First-principles data

1. monoclinic ZrSnS$_{4}$ (#10), +1% uniaxial strain parallel to [001]: PET-OMAD-S+D3(BJ) (machine-learned potential) energy relative to the unstrained cell 0.636 meV/atom, uniaxial stress, positive in tension 0.970 GPa
2. hexagonal KCaCO$_{3}$F (#187), (0001) biaxial strain, ε = -2%: DFT (r2SCAN) energy relative to the unstrained cell 5.980 meV/atom, mean in-plane stress, positive in tension -3.080 GPa
3. rhombohedral GaBP$_{2}$ (#160), under uniaxial strain of +1% in the [0001] direction, other dimensions fixed: rSCAN energy relative to the unstrained cell 1.358 meV/atom, uniaxial stress, positive in tension 2.864 GPa
4. calcite-type SrCO$_{3}$, +3% uniaxial strain parallel to [1$\bar{1}$00]: DFT (PBEsol) energy relative to the unstrained cell 2.287 meV/atom, uniaxial stress, positive in tension 1.837 GPa
5. In2S2Se (Cc), -3% biaxial strain in the (001) plane: PET-MAD-S 1.6 (machine-learned potential) energy relative to the unstrained cell 19.20 meV/atom, mean in-plane stress, positive in tension -4.490 GPa
6. orthorhombic Hf$_{3}$TiN$_{4}$ (#25), under uniaxial strain of -2.25% in the [001] direction, other dimensions fixed: DFT (r2SCAN) energy relative to the unstrained cell 10.33 meV/atom, uniaxial stress, positive in tension -13.26 GPa
7. trigonal Zn$_{2}$SSe (#156), -1.5% uniaxial strain parallel to [11$\bar{2}$0]: PET-OMat-S (machine-learned potential) energy relative to the unstrained cell 1.244 meV/atom, uniaxial stress, positive in tension -1.243 GPa
8. FeCo2Ni3 (P2/m), +1.5% biaxial strain in the (001) plane, other dimensions held: MACE-MPA-0 (machine-learned potential) energy relative to the unstrained cell 7.383 meV/atom, mean in-plane stress, positive in tension 6.790 GPa